crystal & space group & case & theory & only stable charge state [e] \\
\hline
Zn₃MgSe₄ & No. 215 & O-for-Se substitution (O_Se), an ordered alloy & r2SCAN with HSE06 band edges & 0.00 \\